Calculated properties

Compound & Space group & System & Method & Remark & Electron affinity [eV] & experiment \\
\hline
K1 Mg1 Sb1(100) surface & P4/nmm, No. 129 & 9.7 Å film & GGA-PBE & - & 2.58 & - \\
ordered In$_{0.5}$Al$_{0.5}$N(11$\bar{2}$0) surface & P3m1, No. 156 & 9.9 Å film & PBE+D3 & - & 4.01 & - \\
Si2CGe & R3m & (11-20) surface, 3.4 Å film & r²SCAN & - & 4.25 & - \\
C2 Si1 Zr1(11$\bar{2}$0) surface & P3m1, No. 156 & 6.6 Å film & GGA-PBEsol & - & 3.70 & - \\
GeP & C2/m & sheet, 2 layers & HSE & doubtful: the k-mesh, or the interpolation on it, may be too coarse & 4.06 & - \\
Pt3 S3 Se1 Te2 & - & free-standing 2D crystal & HSE06@PBE & doubtful & 3.76 & - \\
I1 Li1(110) surface & Fm$\bar{3}$m, No. 225 & 6.3 Å film & RPBE & - & 2.22 & I1 Li1 (Fm-3m): electron affinity = 1.4 eV \\
Al2TeSe & - & sheet & r2SCAN+D4 & - & 3.62 & - \\
MoSSe & - & sheet, under +1% of biaxial strain in its plane & HSE06@PBE & doubtful & 3.31 & - \\
Mg1 O1(110) surface & Fm$\bar{3}$m, No. 225 & 6.0 Å film & GGA-PBEsol & - & 2.81 & Mg1 O1 (Fm-3m): electron affinity = 1.2 eV \\
rhombohedral Bi(0001) surface & - & 3.9 Å film & LDA & - & 4.44 & - \\
GaInAlN3 & C2/m & (100) surface, 7.5 Å film & GGA-PBEsol & - & 6.25 & - \\
Al1 O4 Ta1(010) surface & C2/c, No. 15 & 5.0 Å film & RPBE & - & 3.34 & - \\
Bi1 Sb1 Te3 & R3m, No. 160 & free-standing 2D crystal, 2 layers & HSE06@PBE & doubtful & 4.14 & - \\
ordered Hf$_{0.5}$Zr$_{0.5}$O$_2$(010) surface & Pc, No. 7 & 10.1 Å film & SCAN & - & 3.54 & - \\
wurtzite InP(10$\bar{1}$0) surface & P6$_3$mc, No. 186 & 10.7 Å film & RPBE+D3 & - & 3.79 & InP (zinc blende, F-43m): electron affinity = 4.38 eV (300 K) \\